Calculated properties

Within r2SCAN+rVV10, polar orthorhombic (Pca21) ZrO2 with Ge on 6.25% of the cation sites (clamped to the polar phase's (001) plane at +3% biaxial strain, in its own lowest orientation, one quasi-random Zr30Ge2O64 cell) is found to have a mean q_B(Ge) of 2.52 e, a mean q_B(Zr) of 2.69 e and a mean q_B(O) of -1.34 e.
antipolar orthorhombic (Pbca) Hf0.5Zr0.5O2 with Ge on 6.25% of the cation sites (clamped to the polar phase's (111) plane at -3% biaxial strain, in its own lowest orientation, one quasi-random Hf15Zr15Ge2O64 cell) was studied in r2SCAN+rVV10, where its mean q_B(Ge) equals 2.52 e, its mean q_B(Hf) equals 2.72 e, its mean q_B(Zr) equals 2.69 e and its mean q_B(O) equals -1.35 e.